Computed values

* wurtzite-derived ZnSiN$_2$: MS-B86bl hole conductivity effective mass (directional harmonic mean) 1.130 m_0
* Hg$_2$Cd$_3$Se$_5$ (Imm2): vdW-DF-cx mean atomic volume 29 Å³/atom